DFT results

- a-Al2O3 (7.2 OH/nm²), bis(tert-butylimido)bis(dimethylamido)molybdenum adsorbed on a full inhibitor layer of acetylacetone (enol) (bound by Hacac + OH* → C5H7O2* + H2O; 3.6 per nm²), simulation cell cross-section 1.11 nm²: r2SCAN+rVV10 (remark: not checked against measurements; crowded by its periodic images; one patch of a glass that a learned potential made; the slab has a lower form) molecular adsorption energy (negative if bound) -0.79 eV
- methylated amorphous SiO2 with 2.8 Si-CH3/nm² and 1.4 OH/nm² (model of SiOCH), acetic acid adsorbed, simulation cell cross-section 1.45 nm²: ωB97M-V//r2SCAN+rVV10 (remark: not checked against measurements; a lower, reacted state exists; one patch of a glass that a learned potential made; the slab may have a lower form) molecular adsorption energy (negative if bound) -0.85 eV
- bare (0001) face of ruthenium, tetrakis(dimethylamido)hafnium adsorbed on a full inhibitor layer of hexamethyldisilazane (bound by SiMe3(NHSiMe3) → Si2C6H18N* + ½ H2; 1.9 per nm²), simulation cell cross-section 1.57 nm²: r2SCAN+rVV10 (remark: not checked against measurements) molecular adsorption energy (negative if bound) -0.70 eV
- bare (110) face of molybdenum, butylphosphonic acid adsorbed, simulation cell cross-section 1.12 nm²: RPBE//r2SCAN+rVV10 (remark: not checked against measurements) molecular adsorption energy (negative if bound) -0.33 eV
- clean TiN(100), MoO2Cl2 adsorbed on a full inhibitor layer of thiophene (bound by thiophene → C4H3S* + ½ H2; 3.9 per nm²), less one molecule per cell,, simulation cell cross-section 1.78 nm²: r2SCAN+rVV10 (remark: not checked against measurements; its electronic state is in doubt) molecular adsorption energy (negative if bound) -4.29 eV
- amorphous Si3N4 with 4.3×10¹⁴ cm⁻² NH2 and 4.3×10¹⁴ cm⁻² NH, trichloro(propyl)silane adsorbed, simulation cell cross-section 1.16 nm²: ωB97M-V//r2SCAN+rVV10 (remark: not checked against measurements; one patch of a glass that a learned potential made; the slab has a lower form) molecular adsorption energy (negative if bound) -0.75 eV
- HfO2(-111) (monoclinic, chlorinated, terminal Cl 2.3/nm², bridging Cl 6.9/nm²), HfCl4 adsorbed, simulation cell cross-section 1.31 nm²: r2SCAN+rVV10 (remark: not checked against measurements; includes the strain of a crowded layer) molecular adsorption energy (negative if bound) -0.54 eV
- bare (110) face of tungsten, tetrakis(dimethylamido)hafnium adsorbed on a full inhibitor layer of trichloro(propyl)silane (bound by Si(nPr)Cl3 → SiC3H7* + 3 Cl*; 1.3 per nm²), less one molecule per cell,, simulation cell cross-section 1.48 nm²: r2SCAN+rVV10 (remark: not checked against measurements; the inhibitors move aside, over an unknown barrier) molecular adsorption energy (negative if bound) -3.85 eV
- Cu2O(100) with a bridging OH density of 5.6 nm⁻², as a model of the native oxide on Cu, HfCl4 adsorbed on a full inhibitor layer of ethanol (bound by EtOH + OH* → C2H5O* + H2O; 5.6 per nm²), less one molecule per cell,, simulation cell cross-section 1.43 nm²: r2SCAN+rVV10 (remark: not checked against measurements) molecular adsorption energy (negative if bound) -1.01 eV
- bare (111) face of copper, RuO4 adsorbed on a full inhibitor layer of butanoic acid (bound by nPrCOOH → C4H7O2* + ½ H2; 6.1 per nm²), less one molecule per cell,, simulation cell cross-section 1.48 nm²: optB88-vdW//r2SCAN+rVV10 (remark: not checked against measurements; it binds more strongly between the inhibitors; the adsorbed precursor is ionized, so this holds only at about one per cell) molecular adsorption energy (negative if bound) -0.85 eV
- hydroxylated monoclinic ZrO2(-111), with 4.5 bridging OH per nm², dicarbonyl(methylcyclopentadienyl)(nitrosyl)molybdenum adsorbed, 1.33 nm² cell: r2SCAN+rVV10 (remark: not checked against measurements) molecular adsorption energy (negative if bound) -1.08 eV